First-principles data

Within HSE06 on r2SCAN geometries, an O atom (bonded to 1 In and 2 Ga; 2.83 Å from the defect) at interstitial H (charge -1; as H on metal; nearest metals Ga at 1.5 Å, Ga at 2.7 Å, Ga at 2.9 Å, In at 3.2 Å and Ga at 3.3 Å) in amorphous indium gallium oxide with an atomic In:Ga ratio of 1:5 (remark: such values missed their lab check; a learned potential made the glass; usually not the lowest form at this charge; includes a lasting rearrangement of the glass) is found to have a quadrupole coupling C_Q of ¹⁷O of 6.21 MHz. Within LAK on r2SCAN geometries, an O atom (bonded to 1 In and 2 Ga; 3.80 Å from the defect) at an O vacancy with one H 3.7 Å away (charge -1; as H on metal; the missing O was bonded to 1 In, 1 Ga and 1 Zn; the metals nearest to the vacant site are In at 2.2 Å, In at 2.6 Å, Ga at 3.3 Å, Zn at 3.6 Å and Ga at 3.8 Å) in amorphous multicomponent oxide with In, Ga and Zn cations in a mole ratio of 2:1:1 (remark: such values missed their lab check; a learned potential made the glass; it may ionize in a larger cell; metals trap two of the electrons, and in HSE06 such forms are almost never as stable as charge +1; includes a lasting rearrangement of the glass) is found to have a quadrupole coupling C_Q of ¹⁷O of 5.46 MHz. An O atom (bonded to 2 In and 1 Zn at 1.98 to 2.27 Å) in amorphous indium zinc oxide with an atomic In:Zn ratio of 2:1 (defect-free, quenched sample 3) was studied in LAK on r2SCAN geometries (remark: such values missed their lab check; a learned potential made the glass), where its quadrupole coupling C_Q of ¹⁷O equals 1.65 MHz. Within DFT (r2SCAN), an O atom (bonded to 1 In, 1 Ga and 1 Zn; to 2 In, 1 Ga and 1 Zn without the defect; 3.48 Å from the defect) at interstitial H (charge -1; as a hydroxyl; nearest metals Ga at 2.4 Å, Ga at 2.5 Å, In at 2.6 Å, In at 2.9 Å and Ga at 3.3 Å) in amorphous multicomponent oxide with In, Ga and Zn cations in a mole ratio of 3:2:1 (remark: such values missed their lab check; a learned potential made the glass; metals trap two of the electrons, and in HSE06 such forms are almost never as stable as charge +1) is found to have a quadrupole coupling C_Q of ¹⁷O of 3.94 MHz and a field-gradient asymmetry η of 0.62. Within r2SCAN with semicore states, an O atom (bonded to 3 In and 1 Zn at 2.00 to 2.33 Å) in amorphous multicomponent oxide with In, Ga and Zn cations in a mole ratio of 3:1:1 (defect-free, quenched sample 7) (remark: such values missed their lab check; a learned potential made the glass) is found to have a quadrupole coupling C_Q of ¹⁷O of 1.14 MHz. An O atom (bonded to 1 In and 2 Ga; 2.39 Å from the defect) at an O vacancy holding one H (charge -1; as H on metal; the missing O was bonded to 1 In, 1 Ga and 2 Zn; nearest metals Zn at 1.6 Å, Zn at 1.8 Å, Ga at 2.2 Å, In at 2.3 Å and Zn at 2.6 Å) in amorphous multicomponent oxide with In, Ga and Zn cations in a mole ratio of 1:3:6 was studied in HSE06 on r2SCAN geometries (remark: such values missed their lab check; a learned potential made the glass; it may ionize in a larger cell; metals trap two of the electrons, and in HSE06 such forms are almost never as stable as charge +1), where its quadrupole coupling C_Q of ¹⁷O equals 5.41 MHz. An O atom (bonded to 1 In, 1 Ga and 1 Zn; 2.64 Å from the defect) at interstitial H (charge -1; as a hydroxyl; nearest metals Zn at 2.5 Å, In at 2.5 Å, Zn at 2.5 Å, In at 2.6 Å and Zn at 2.6 Å) in amorphous InGaZnO4 (cooled at 3 K/ps) was studied in LAK on r2SCAN geometries (remark: such values missed their lab check; a learned potential made the glass; it may ionize in a larger cell; metals trap two of the electrons, and in HSE06 such forms are almost never as stable as charge +1; includes a lasting rearrangement of the glass), where its quadrupole coupling C_Q of ¹⁷O equals 4.67 MHz. An O atom (bonded to 4 Zn at 1.91 to 2.49 Å) in amorphous gallium zinc oxide with an atomic Ga:Zn ratio of 1:5 (defect-free, quenched sample 7) was studied in r2SCAN with semicore states (remark: such values missed their lab check; a learned potential made the glass), where its quadrupole coupling C_Q of ¹⁷O equals -4.38 MHz. Within HSE06 on r2SCAN geometries, an O atom (bonded to 4 In; 3.64 Å from the defect) at an O vacancy holding one H (charge -1; as H on metal; the missing O was bonded to 3 In and 1 Ga; nearest metals In at 1.9 Å, In at 2.0 Å, Ga at 2.1 Å, In at 2.7 Å and Ga at 3.7 Å) in amorphous indium gallium oxide with an atomic In:Ga ratio of 3:1 (remark: such values missed their lab check; a learned potential made the glass; it may ionize in a larger cell; metals trap two of the electrons, and in HSE06 such forms are almost never as stable as charge +1) is found to have a quadrupole coupling C_Q of ¹⁷O of -2.60 MHz. Within DFT (r2SCAN), an O atom (bonded to 1 Ga and 3 Zn; 2.95 Å from the defect) at interstitial H (charge +1; as a hydroxyl; nearest metals Ga at 2.4 Å, Zn at 2.5 Å, Zn at 2.5 Å, Zn at 2.7 Å and Zn at 2.7 Å) in amorphous Ga-Zn oxide (Ga:Zn = 1:2) (remark: such values missed their lab check; a learned potential made the glass; includes a lasting rearrangement of the glass) is found to have a quadrupole coupling C_Q of ¹⁷O of 2.68 MHz and a field-gradient asymmetry η of 0.63. Within LAK on r2SCAN geometries, an O atom (bonded to 2 Ga and 1 Zn; 3.11 Å from the defect) at an O vacancy (charge +2; the missing O was bonded to 3 Ga; nearest metals Ga at 1.8 Å, Ga at 1.9 Å, Ga at 2.6 Å, Ga at 3.2 Å and Ga at 3.3 Å) in amorphous Ga-Zn oxide (Ga:Zn = 5:1) (remark: such values missed their lab check; a learned potential made the glass; includes a lasting rearrangement of the glass) is found to have a quadrupole coupling C_Q of ¹⁷O of 4.82 MHz. Within HSE06 on r2SCAN geometries, an O atom (bonded to 2 Ga; 3.75 Å from the defect) at an O vacancy (charge 0; the missing O was bonded to 2 Ga and 1 Zn; nearest metals Ga at 1.4 Å, Ga at 1.7 Å, Zn at 2.3 Å, Ga at 3.1 Å and Ga at 3.1 Å) in amorphous Ga-Zn oxide (Ga:Zn = 2:1) (remark: such values missed their lab check; a learned potential made the glass) is found to have a quadrupole coupling C_Q of ¹⁷O of -5.78 MHz.